Simulation summary

Formula; Space group; Method; Result
BiGaO3; R-3; r2SCAN+rVV10; "mean Bader charge (Bi) 1.79 e; mean Bader charge (Ga) 2.03 e; mean Bader charge (O) -1.27 e"
Al2Ga2Ag3; #12; r2SCAN meta-GGA; "absorption of a small sphere in water (400 to 700 nm) 10 μm²/μm³; absorption of a small sphere in water (700 to 1350 nm) 4.2 μm²/μm³"
Ta3Sr2FrO10; #123; r2SCAN + spin-orbit coupling; r2SCAN gap with the coupling 2.49 eV
C11H8Cl2CuN2O; P-1; r2SCAN+rVV10; magnetic moment 0.04 μB per atom